First-principles data

[LAK on r²SCAN geometries] R3m-structured InGaZnO4 with 4.9×10²⁰ Zr atoms per cubic centimeter in place of 4% of its Ga atoms, crystal with Ga and Zn in separate layers, periodic array of neutral dopants, at the undoped r2SCAN lattice, no spin-orbit coupling (remark: not checked against measurements): average energy above the valence band maximum of the Zr d level in the conduction band = 4.88 eV, Zr d-band minimum in the conduction band (relative to E_V) = 4.76 eV, energy above the valence band edge of the top of the Zr d level in the conduction band = 5.03 eV, occupied fraction of the conduction-band zirconium d level = 0.0 %, Zr-projected weight of the Zr d resonance in the conduction band = 58 %
[DFT (r2SCAN)] InGaZnO4 with an amorphous structure, O atom (neighbours Ga at 1.85 Å (which has 5 O), In at 2.18 Å (6 O), In at 2.27 Å (6 O), In at 2.45 Å (4 O); 2.81 Å from the defect) at interstitial H (charge -1; as H on metal; nearest metals In at 1.8 Å, Zn at 2.0 Å, Ga at 2.9 Å, Ga at 3.0 Å and Ga at 3.2 Å) (remark: not checked against measurements; a learned potential made the glass; usually not the lowest form at this charge; includes a lasting rearrangement of the glass; without the cell's charged background, about 0.2 eV higher per unit of positive charge; with the core hole its sign may differ): initial-state ΔBE(O 1s) vs. the O mean in the defect-free film = 0.20 eV, defect-induced initial-state shift in the O 1s binding energy of the same atom = 0.28 eV
[harmonic transition-state theory on optB88-vdW//rev-vdW-DF2] the reaction Ru(PhEt)(chd)* → Ru(cyclo[C(CHCH3)CHCHCHCHCH])(chd)* + H* on Ru(0001) precovered with 7.5 O per nm², 1.59 nm² cell, PhEt: ethylbenzene, chd: 1,3-cyclohexadiene (remark: the same calculation in rev-vdW-DF2 missed its lab check on clean surfaces' barriers; any barrier to entering the layer is left out; may be too fast, as any rise to the separated fragments isn't counted): log₁₀ of the reaction probability per gas-surface collision at 300 °C, without blocking by the layer = 0.0
[DFT (PBEsol)] the Σ13 (510)[001] symmetric tilt grain boundary in bcc Fe (remark: the same calculation in r2SCAN missed its lab check): grain boundary formation energy = 1.621 J/m²
[DFT (r2SCAN)] TiN in Fm-3m, under a constant hydrostatic pressure of 8 GPa, in tension along [111], other stresses relaxed, stress and strain counted from the hydrostatic state (remark: past the first instability in r2SCAN): volume change at 20% tensile strain = 11.6 %, volume change at 22.5% tensile strain = 13.4 %, volume change at 25% tensile strain = 15.2 %, volume change at 27.5% tensile strain = 17.0 %, volume change at 30% tensile strain = 19.0 %, volume change at 32.5% tensile strain = 21.0 %
[r²SCAN on r²SCAN+rVV10 geometries] clean monoclinic ZrO2(-111) slab, surface O atom (bonded to 2 Zr, and to Si of the adsorbate; 0.2 Å above the adsorbate-free surface's top heavy atom) beside reacted SiMe3(NHSiMe3) (split into C3H9Si (on O) and C3H10NSi (on Zr)), coverage 0.75 per nm² (remark: other products may be lower): initial-state Bader charge of O (no core hole) = -1.51 e, O Bader charge (core-hole state, incl. hole charge) = -0.90 e
[DFT-LDA] Hf0.5Zr0.5O2 (polar orthorhombic Pca2₁) doped with B on 12.5% of the cation sublattice and charge-balanced by vacancies on 3.12% of O sites, stress-free, one quasi-random Hf14Zr14B4O62 cell, single domain, axis 1 the long one and 3 along the polarization as counted from fluorite (remark: not checked against measurements): piezoelectric coefficient d33 = -1.8 pm/V, piezoelectric coefficient d31 = -1.6 pm/V, piezoelectric coefficient d32 = -0.9 pm/V, piezoelectric coefficient d15 = -1.4 pm/V, piezoelectric coefficient d24 = 6.8 pm/V, d33,f of a substrate-clamped film along the c axis = -2.62 pm/V
[RPBE] bcc Mo(110) / D513 Cu2Al3(11-20) junction, listed from the bottom up, matched at 11:2 surface cells, strained by up to 2.3%, each crystal's close-packed rows turned from the last one's by 9° (remark: the same calculation in r2SCAN missed its lab check; an idealized interface; a lower structure may exist): W_ad (Cu2Al3 on Mo) = 2.87 J/m²
[optB88-vdW//r²SCAN+rVV10] W(110) (clean surface), reaction Mo(CO)6 → Mo(CO)6* (between the inhibitors) at a full inhibitor layer of (dimethylamino)trimethylsilane (bound by SiMe3(NMe2) → SiC5H14N* + ½ H2; 2.0 per nm²), 1.48 nm² cell (remark: not checked against measurements; the inhibitors move aside, over an unknown barrier): reaction energy before product desorption, relative to the separated reactants = -3.03 eV
[rev-vdW-DF2] SiH4 surface species on the mixed Ni–Si termination of NiSi(111) with cyclopentadienyl (Cp) preadsorbed at an areal density of 1.3 nm⁻², 1.54 nm² cell (remark: an adsorbed state may be short-lived): longest intra-adsorbate Si-H bond length = 1.50 Å
[hybrid DFT (HSE06)] sellaite (MgF2), O(F) (remark: not checked against measurements): FWHM at 300 K of the luminescence from hole capture by a centre of charge -1 = 0.87 eV
[DFT (r2SCAN)] amorphous In-Ga-Zn oxide (In:Ga:Zn = 2:1:3), Ga atom (bonded to 4 O; 2.54 Å from the defect) at interstitial H (charge -1; as a hydroxyl; nearest metals Zn at 2.4 Å, Ga at 2.5 Å, In at 2.7 Å, In at 2.7 Å and In at 2.7 Å) (remark: not checked against measurements; a learned potential made the glass; metals trap two of the electrons, and in HSE06 such forms are almost never as stable as charge +1; includes a lasting rearrangement of the glass; without the cell's charged background, about 0.2 eV higher per unit of positive charge; with the core hole its sign may differ): initial-state ΔBE(Ga 1s) vs. the Ga mean in the defect-free film = -0.20 eV, defect-induced initial-state shift in the Ga 1s binding energy of the same atom = -0.07 eV
[hybrid DFT (HSE06)] α-quartz SiO2 in P3221, P on O's site, net spin 1 μB at charge 0 and 0 μB at charge -1 (remark: such values missed their lab check): energy released on relaxing charge state 0 from the equilibrium geometry of charge state -1 to its own = 1.01 eV, Huang-Rhys parameter for charge state 0, from the relaxed geometry of charge state -1 = 19, effective vibrational quantum ħΩ at charge 0 along the generalized coordinate Q between charge states 0 and -1 = 41 meV, energy released on relaxing charge state -1 from the equilibrium geometry of charge state 0 to its own = 1.00 eV, Huang-Rhys parameter for charge state -1, from the relaxed geometry of charge state 0 = 19, effective vibrational quantum ħΩ at charge -1 along the generalized coordinate Q between charge states 0 and -1 = 42 meV
[HSE06 on r²SCAN geometries] amorphous In-Ga-Zn oxide (In:Ga:Zn = 10:1:1), O atom (bonded to 2 In and 1 Zn; 2.99 Å from the defect) at interstitial H (charge -1; as H on metal; nearest metals In at 1.8 Å, In at 1.9 Å, Ga at 3.1 Å, Ga at 3.3 Å and In at 3.3 Å) (remark: such values missed their lab check; a learned potential made the glass; usually not the lowest form at this charge; includes a lasting rearrangement of the glass): nuclear quadrupole coupling constant C_Q of ¹⁷O = 5.57 MHz
[r²SCAN+rVV10] clean p(2×2)-reconstructed Ge(100) surface with asymmetric (buckled) dimers after uptake of 3.1 HF/nm², 1.28 nm² cell (remark: from a provisional projection): average ICOHP of the H-Ge bonds for added H coordinated to 1 Ge = -6.15 eV, mean ICOBI per H–Ge bond, added H with 1 Ge neighbors = 0.93
[DFT (r2SCAN)] Co1 In3 in P42/mnm, r2SCAN structure: product of bulk resistivity and electron mean free path for current along a, with constant mean free path = 45.0 ×10⁻¹⁶ Ω m², (ρ₀λ)_c, constant mean free path = 36.3 ×10⁻¹⁶ Ω m², ρ×λ figure of merit (constant mean free path, from the isotropic average of the conductivity tensor) = 41.7 ×10⁻¹⁶ Ω m²
[transition-state theory with Eckart tunneling on ωB97M-V//ωB97X-D3(BJ)] metathesis reaction MoO2F2 + SiH2Cl2 → MoH(O)2F + SiHCl2F in the gas phase (remark: not checked against measurements): decadic logarithm of the reaction rate constant in cm³ per molecule per second at 100 °C in the high-pressure limit = -24.7, decadic logarithm of the reaction rate constant in cm³ per molecule per second at 200 °C in the high-pressure limit = -22.6, decadic logarithm of the reaction rate constant in cm³ per molecule per second at 300 °C in the high-pressure limit = -21.3, decadic logarithm of the reaction rate constant in cm³ per molecule per second at 400 °C in the high-pressure limit = -20.3
[r²SCAN+rVV10] charge-compensated Ba-doped tetragonal Hf0.5Zr0.5O2 (P42/nmc) with Ba on 3.12% of cation sites and vacancies on 1.56% of O sites, clamped to the polar phase's (111) plane at 0% biaxial strain, in its own lowest orientation, one quasi-random Zr16Hf15BaO63 cell (remark: the tetragonal cell is distorted, and is tetragonal only on average): volume per cation site = 33.77 Å^3, mean biaxial stress (tension positive) = 0.8 GPa
[optB88-vdW//r²SCAN+rVV10] NH2/OH/NH-terminated amorphous Si2N2O (1.7, 3.4 and 3.4 groups/nm², respectively), reaction N-H* + AsH3 → N-AsH2* + H2, 1.18 nm² cell (remark: not checked against measurements; its edge-sharing tetrahedra may be unusually reactive; one patch of a glass that a learned potential made; the slab has a lower form): reaction energy before product desorption, relative to the separated reactants = 0.28 eV, reaction energy including product desorption, relative to the separated reactants = 0.30 eV, by-product desorption energy = 0.02 eV
[ωB97M-V//ωB97X-D3(BJ)] the gas-phase dissociation MoMe(CO)2⁺ → Mo(CO)2⁺ + CH3 (remark: not checked against measurements): dissociation energy D_0 = 2.23 eV
[r²SCAN-D4/SMD//B3LYP-D4 with no outer waters and a literature proton hydration energy] dissociation of [WO(O2)(OH)2(H2O)2] into [WO2(O2)(OH)]⁻, H⁺ and 2 H2O in water, ligand, in any protonation state: peroxide (remark: the same calculation in ωB97M-V/SMD missed its lab check; the method's mean absolute error on like measurements is 4.0 log units): dissociation constant (pKa, 25 °C) = -0.4
[a collision-limit estimate on ωB97M(2)//PBE0-D3(BJ)] gas-phase reaction Ti(NMe2)4 → Ti(NMe2)3 + NMe2 (remark: not checked against measurements): upper-limit estimate of log10(k_∞ / s⁻¹) at T = 200 °C = -18.0, upper-limit estimate of log10(k_∞ / s⁻¹) at T = 300 °C = -11.4, upper-limit estimate of log10(k_∞ / s⁻¹) at T = 400 °C = -6.8
[HSE06 on r²SCAN geometries] Ga-Zn-O in the amorphous phase (Ga:Zn at. ratio 1:2), Ga atom (bonded to 4 O; to 5 O without the defect; 2.09 Å from the defect) at an O vacancy (charge +2; the missing O was bonded to 1 Ga and 3 Zn; nearest metals Ga at 2.1 Å, Zn at 2.2 Å, Zn at 2.4 Å, Zn at 3.1 Å and Zn at 3.1 Å) (remark: such values missed their lab check; a learned potential made the glass): C_Q (e²qQ/h) of ⁷¹Ga = 18.9 MHz
[ωB97X-D3(BJ)] gaseous PdCp⁺, triplet, cation of: (cyclopentadienyl)palladium: Hirshfeld charge q(Pd) = 0.76 e, sum of Hirshfeld atomic charges over the C5H5 ligand = 0.24 e, net Hirshfeld spin population at the Pd site = 0.96, Hirshfeld α − β electron population of the cyclopentadienyl ligand = 1.04